Simulation summary

| formula | symmetry | case | theory | remark | result |
|---|---|---|---|---|---|
| CaTiS3 | I4/mcm, #140 | - | HSE | - | density 3.057 g/cm³; mean distance to the nearest neighbour 2.491 Å; lattice constant a 6.406 Å; lattice constant c 9.748 Å; mean distance from S to its 2 nearest neighbours 2.397 Å |
| TaRuB | Pmma, #51 | Hf at the Ta position (Hf_{Ta}) (11-fold site), 1 in every 12 substituted | DFT-LDA | doubtful: it includes the strain energy of another functional's geometry | substitution energy -0.85 eV |
| TiPdTe4 | P-3m1, #164 | Sn at the Ti position (Sn_{Ti}), 1 in every 4 substituted | rVV10 | - | substitution energy 1.40 eV |
| MgGa3 | Pm-3m | neutral Ga vacancy, 32-atom cell, Ga-rich | r²SCAN-L | doubtful: it includes the strain energy of another functional's geometry | formation energy 0.04 eV |
| TiZr2TaSe8 | C2/m, #12 | neutral vacant Se site (Va_{Se}) (site 3 of 4), supercell size: 24 atoms | HSE06+D3(BJ) | - | density of states within about 0.4 eV of the Fermi level 0.141 states/eV per atom |
| SrClBr | P4/nmm, #129 | - | GW (G0W0@HSE06) | - | calculated widest gap near the Fermi level 6.503 eV; calculated gap between filled and empty levels 6.503 eV |
| MnCu2Ga | Fm-3m, #225 | - | GGA-PBEsol | - | bulk modulus 144 GPa |
| Ca2Pd3Bi | R-3m, #166 | Sr at the Ca position (Sr_{Ca}), 6.25% Sr doping | MS-B86bl | - | density of states within about 0.4 eV of the Fermi level 0.446 states/eV per atom |